rev-vdW-DF2//r²SCAN+rVV10 gives the etch reaction MnCl2(s) + 2 THF(g) → MnCl2(THF)2(g) of MnCl2 (bulk) (space group R-3m) (remark: only r2SCAN+rVV10 has a lab check's verdict) an overall reaction energy per removed atom of 0.22 eV.
r²SCAN on HSE06 geometries predicts that an Au atom occupying a Zr lattice site in m-ZrO2 (charge -2, spin 1/2, about C1 symmetry, nucleus: O with 2 Zr at 1.98 to 2.12 Å and 1 Au at 2.06 Å, 2.06 Å from the atom with the most spin) (remark: in a test radical the isotropic part was over 25% off the all-electron value) has an isotropic hyperfine parameter a for ¹⁷O of -61.7 MHz and an anisotropic part b of the ¹⁷O hyperfine interaction (A∥ = a_iso + 2b) of -14.7 MHz.